Calculated properties

Calculations on Ag3Al5 (P4/mmm) with r²SCAN yield a DOS near EF (about ±0.2 eV) of 0.326 states/eV per atom. With GGA-PBEsol, we obtain for Ag2PdH4 (I4/mmm) a formation energy from the elements of 0.1 eV atom⁻¹.